Computed values

compound	space group	case	method	formation energy [eV per atom]
HfPaN2	#166	-	r²SCAN	-1.85
SnTi3	#223	nonmagnetic calculation	r²SCAN	-0.31
LiCr2F6	R3	-	GGA-PBE	-2.57
SnPdRh3Mn3	#160	-	r2SCAN+rVV10	-0.54
KF·5H2O	#1	nonmagnetic calculation	r2SCAN+rVV10	-1.27
Cu4Zr3Si2	#189	-	GGA-PBE	-0.55
Ag3SCl	#221	-	r²SCAN	-0.25
Ag2PS3	P-31m	-	r2SCAN+D4	-0.20